Relaxed structures from a DFT study of an ordered monolayer of the silanetriol C4H12O3Si (O-H* + R-Si(OH)3 → O-Si(OH)2R* + H2O, R = butyl) on α-quartz SiO2(10-10) with 7.6 vicinal silanols per nm²; 3.82 molecules per nm², 1 per cell

They can include metastable forms, forms that only their symmetry keeps from distorting, and reference structures, such as a clean host or a free molecule. Many lattices were held, and may come from another functional. Learned potentials proposed many of the starting structures, and made any amorphous part.

A slab (4 C, 14 H, 16 O and 7 Si atoms), relaxed in rev-vdW-DF2 with the first 10 atoms held:
41
Lattice="4.261 -2.3532 0 2.5992 4.7064 0 0 0 36" pbc="T T F"
O 2.27 1.44 1
H 1.326 1.627 1.058
H 5.245 3.174 1.15
O 3.294 -0.99 1.607
Si 2.844 0.477 2.166
O 4.239 1.069 2.729
O 1.736 0.404 3.334
O 2.328 3.493 3.897
Si 5.005 1.331 4.123
Si 1.142 -0.631 4.425
O 4.764 2.846 4.657
O 4.465 0.303 5.261
O 0.907 0.148 5.829
Si 4.757 -0.759 6.453
O 3.393 -0.889 7.323
O 1.704 2.068 7.425
O 4.141 2.19 8.296
Si 5.556 2.929 8.611
Si 2.6 2.547 8.68
O 2.441 4.156 8.896
O 2.823 -0.826 9.931
H 2.526 0.129 9.879
O 2.228 1.737 10.06
H 3.882 -0.97 11.098
O 5.607 1.33 11.636
Si 1.695 2.087 11.643
O 4.571 -1.139 11.812
H 6.313 1.988 11.852
H 3.415 0.717 12.771
H 4.372 3.087 12.844
C 2.803 1.59 13.041
C 3.695 2.699 13.624
H 2.102 1.233 13.822
H 3.076 3.554 13.954
H 5.084 1.297 14.493
H 3.6 -1.136 14.564
C 4.525 2.197 14.809
C 2.897 -1.461 15.349
H 3.842 1.863 15.612
H 2.36 -0.566 15.704
H 3.487 -1.853 16.193

A slab (4 C, 14 H, 16 O and 7 Si atoms), relaxed in rev-vdW-DF2 with the first 10 atoms held:
41
Lattice="4.261 -2.3532 0 2.5992 4.7064 0 0 0 36" pbc="T T F"
O 2.27 1.44 1
H 1.326 1.627 1.058
H 5.245 3.174 1.15
O 3.294 -0.99 1.607
Si 2.844 0.477 2.166
O 4.239 1.069 2.729
O 1.736 0.404 3.334
O 2.328 3.493 3.897
Si 5.005 1.331 4.123
Si 1.142 -0.631 4.425
O 4.763 2.844 4.663
O 4.465 0.287 5.251
O 0.912 0.141 5.837
Si 4.991 -0.705 6.425
O 2.184 2.133 6.981
O 3.874 -0.71 7.618
O 4.575 2.188 8.146
Si 2.984 2.455 8.36
Si 3.369 -1.845 8.674
O 2.817 4.032 8.738
O 2.373 1.63 9.642
H 2.614 0.69 9.819
O 3.17 -1.146 10.144
H 2.004 3.032 10.97
O 2.349 3.756 11.533
Si 3.384 -1.781 11.708
H 3.712 3.223 12.13
H 1.377 1.35 12.152
O 4.568 2.845 12.485
H 4.456 0.231 12.623
C 4.666 -0.853 12.657
C 4.796 -1.311 14.123
H 0.662 -0.055 14.17
H 2.644 1.498 14.253
H 3.86 -1.081 14.666
C 1.721 1.704 14.829
H 1.589 2.802 14.808
H 2.032 0.131 16.305
C 1.89 1.224 16.269
H 2.761 1.692 16.753
H 1 1.463 16.874

A slab (4 C, 14 H, 16 O and 7 Si atoms), relaxed in rev-vdW-DF2 with the first 10 atoms held:
41
Lattice="4.261 -2.3532 0 2.5992 4.7064 0 0 0 36" pbc="T T F"
O 2.27 1.44 1
H 1.326 1.627 1.058
H 5.245 3.174 1.15
O 3.294 -0.99 1.607
Si 2.844 0.477 2.166
O 4.239 1.069 2.729
O 1.736 0.404 3.334
O 2.328 3.493 3.897
Si 5.005 1.331 4.123
Si 1.142 -0.631 4.425
O 4.764 2.845 4.66
O 4.474 0.288 5.254
O 0.897 0.139 5.835
Si 4.974 -0.71 6.434
O 2.148 2.089 7.048
O 3.862 -0.696 7.626
O 4.578 2.196 7.976
Si 3.021 2.463 8.358
Si 5.932 2.829 8.616
O 2.832 4.046 8.704
O 2.676 1.61 9.707
O 3.022 -1.285 10.115
H 4.289 0.608 10.398
H 3.646 -1.691 10.78
H 1.535 -0.375 10.88
O 5.05 0.668 11.016
Si 1.866 1.799 11.157
O 1.06 0.355 11.35
H 3.79 2.8 12.33
C 2.944 2.164 12.629
H 3.392 1.207 12.947
H 5.99 1.408 13.479
H 4.61 -0.695 13.653
C 2.186 2.809 13.805
C 1.111 1.907 14.416
H 2.916 3.076 14.594
H 1.568 0.941 14.703
H 4.22 1.147 15.362
C 4.693 0.187 15.63
H 3.913 -0.468 16.047
H 5.424 0.392 16.43

A slab (4 C, 14 H, 16 O and 7 Si atoms), relaxed in rev-vdW-DF2 with the first 10 atoms held:
41
Lattice="4.261 -2.3532 0 2.5992 4.7064 0 0 0 36" pbc="T T F"
O 2.27 1.44 1
H 1.326 1.627 1.058
H 5.245 3.174 1.15
O 3.294 -0.99 1.607
Si 2.844 0.477 2.166
O 4.239 1.069 2.729
O 1.736 0.404 3.334
O 2.328 3.493 3.897
Si 5.005 1.331 4.123
Si 1.142 -0.631 4.425
O 4.764 2.844 4.661
O 4.452 0.283 5.243
O 0.931 0.145 5.839
Si 4.999 -0.698 6.417
O 2.18 2.19 6.954
O 3.913 -0.727 7.633
O 4.557 2.251 8.099
Si 2.967 2.467 8.352
Si 3.344 -1.838 8.686
O 2.738 4.002 8.838
O 2.42 1.497 9.552
H 2.719 0.554 9.676
O 3.092 -1.061 10.11
H 1.491 1.829 10.846
O 5.155 -0.354 11.632
Si 3.764 -1.245 11.667
O 2.467 4.231 11.817
H 6.027 1.185 11.904
H 2.132 0.24 12.792
H 3.771 2.582 13.009
C 2.745 -0.627 13.084
H 3.486 -0.242 13.813
C 4.472 3.002 13.75
H 5.106 2.164 14.094
H 0.541 -0.248 14.621
H 1.946 2.235 14.711
C 3.674 3.544 14.938
C 2.672 2.529 15.488
H 1.775 -0.848 15.734
H 3.18 1.61 15.826
H 2.108 2.934 16.344

A slab (4 H, 14 O and 6 Si atoms), relaxed in rev-vdW-DF2 with the first 10 atoms held:
24
Lattice="4.261 -2.3532 0 2.5992 4.7064 0 0 0 36" pbc="T T F"
O 2.27 1.44 1
H 1.326 1.627 1.058
H 5.245 3.174 1.15
O 3.294 -0.99 1.607
Si 2.844 0.477 2.166
O 4.239 1.069 2.729
O 1.736 0.404 3.334
O 2.328 3.493 3.897
Si 5.005 1.331 4.123
Si 1.142 -0.631 4.425
O 4.761 2.842 4.664
O 4.436 0.288 5.236
O 0.942 0.15 5.836
Si 4.845 -0.731 6.433
O 1.905 2.201 7.2
O 3.562 -0.864 7.425
O 4.262 2.266 8.49
Si 2.664 2.542 8.598
Si 5.72 2.972 8.736
O 2.518 4.115 8.963
O 2.078 1.597 9.816
O 3.29 -0.813 10.069
H 2.823 0.065 10.096
H 1.123 1.656 10.06
